First-principles data

the product complex of the gas-phase ligand exchange Ni(Me-amd)2 + SiH2Cl2 → Ni(Me-amd)Cl + SiH2ClN(C(CH3)(NCH3))(CH3), singlet; Me-amd: N,N'-dimethylacetamidinate | ωB97X-D3(BJ) (remark: spin-contaminated) | Ni-N distance (bond that the reaction breaks) 1.91 Å | Ni-N Mayer bond order (bond that the reaction breaks) 0.61 | Si-Cl distance (bond that the reaction breaks) 4.70 Å | Si-Cl Mayer bond order (bond that the reaction breaks) 0.00 | Ni-Cl distance (bond that the reaction forms) 2.17 Å | Ni-Cl Mayer bond order (bond that the reaction forms) 0.89